DFT results

Formula  Symmetry  Case  Method  Remark  Result
amorphous Hf0.5Zr0.5O2 on an amorphous SiO2 substrate  -  Zr atom (bonded to 6 O at 2.03 to 2.49 Å; 3.9 Å from the defect's centre; 6.0 Å into the amorphous Hf0.5Zr0.5O2 from the interface) at interstitial H (charge +2; spin moment 1 μB; 5.0 Å into the amorphous Hf0.5Zr0.5O2 from the interface) in a stack  r²SCAN ΔSCF on HSE06 geometries  atoms' shifts narrowly missed their lab check; one small model of the interface; the mean of any spin-split line  Zr 3d CLS vs. the same atom with the defect absent 0.24 eV
ZrSiO4  I4_1/amd, No. 141  P_Si-Vac_O, charge +1, atom: Zr with 7 O at 2.06 to 2.27 Å, 2.2 Å from the defect  HSE06 ΔSCF on r²SCAN geometries  such values missed their lab check, which had only other elements  Zr 3d binding energy shift with respect to the pristine bulk 0.40 eV
o-Hf0.5Zr0.5O2(100) on a-Al2O3  -  Zr atom (bonded to 6 O at 2.01 to 2.24 Å; 2.4 Å from the defect's centre; 1.5 Å into the orthorhombic Hf0.5Zr0.5O2 from the interface) at an O vacancy (charge +2; at the interface) in a stack  r²SCAN ΔSCF on HSE06 geometries  atoms' shifts narrowly missed their lab check; one small model of the interface; the alloy is an ordered stand-in  Zr 3d core-level shift vs. the average line in pristine orthorhombic Hf0.5Zr0.5O2 0.25 eV